Calculated properties

* Zr-for-Nb substitution at a (11$\bar{2}$0)-plane 180° domain wall in the R3c phase of LiNbO$_3$, the Y wall, charge -1, defect at (0.5, 0.5, 0.5) of the non-polar parent's rhombohedral cell, one defect per 82 Å² of wall: r2SCAN on r2SCAN+rVV10 geometries (remark: not checked against measurements) clean-wall barrier for an equal wall area 0.214 eV
* formation of NH$_2$* and OH* from NH$_3$* and O* on the Si-terminated (011) facet of MnP-type RhSi (b < a < c setting): harmonic transition-state theory on r2SCAN+rVV10//rev-vdW-DF2 (remark: the same calculation in rev-vdW-DF2 missed its lab check on barriers) log10 of the site-normalized backward rate constant in s⁻¹ at unit coverages, 300 °C 1.6
* amorphous Ga-Zn mixed oxide with a molar Ga-to-Zn ratio of 1:1, O atom (bonded to 2 Ga and 1 Zn; to 2 Ga and 2 Zn without the defect; 3.83 Å from the defect) at interstitial H (charge +1; as a hydroxyl; nearest metals Ga at 2.4 Å, Ga at 2.4 Å, Ga at 2.9 Å, Ga at 3.1 Å and Ga at 3.7 Å): HSE06 on r2SCAN geometries (remark: such values missed their lab check; a learned potential made the glass) nuclear quadrupole coupling constant C_Q of ¹⁷O 3.93 MHz
* N on O's site in amorphous In-Ga-Zn oxide (In:Ga:Zn = 1:3:2), mean over sites, Fermi level at the conduction band minimum, against ½N2 and ½O2: DD-PBE0 (remark: a learned potential made the glass; not checked against measurements, and a related check on crystals missed; a single hole may be bound too weakly) energy of formation for charge state 0 4.75 eV
* polar dissociation of an isolated PbF$_3$ molecule to PbF$_2$⁺ and F⁻ by electron impact: PBE0-D3(BJ)//ωB97X-D3(BJ) (remark: not checked against measurements) thermochemical reaction threshold ΔE(0 K) 9.52 eV
* aqueous cleavage of the Si-C bond of SiF-CH2 at a corner of the cage Si4(CH2)6, whose other corners bear H (a cluster model of SiC) by HF2⁻, 3 further explicit waters, etchant at 1 mol/L, associative path: r2SCAN-D4/SMD//B3LYP-D4 (remark: this method missed its lab check; the change with temperature is unreliable) per-bond log10 TST rate (rate in s⁻¹) for 1 M etchant at T = 80 °C -10.7
* Zn/Zr co-substituted wurtzite AlN with cation-site fractions of 16.7% Zn and 16.7% Zr, (0001) film at +2% biaxial strain, one quasi-random Al32Zn8Zr8N48 cell, single domain: PBEsol (remark: not checked against measurements) piezoelectric tensor element e33 2.85 C/m2, piezoelectric tensor element e31 -0.59 C/m2, piezoelectric tensor element e15 -0.20 C/m2, clamped-film piezoelectric coefficient e$_{31}$,f -2.24 C/m2
* transfer of the CH$_3$C(CH$_2$)(CH$_3$)N ligand from adsorbed Mo(CH$_3$C(CH$_2$)(CH$_3$)N) to the Mo(111) surface, giving Mo* and CH$_3$C(CH$_2$)(CH$_3$)N*: harmonic transition-state theory on RPBE//rev-vdW-DF2 base-10 logarithm of the forward reaction rate constant in s⁻¹ at 200 °C 4.1, base-10 logarithm of the forward reaction rate constant in s⁻¹ at 300 °C 5.7, base-10 logarithm of the forward reaction rate constant in s⁻¹ at 400 °C 6.8, log10 of the site-normalized backward rate constant in s⁻¹ at unit coverages, 300 °C 8.8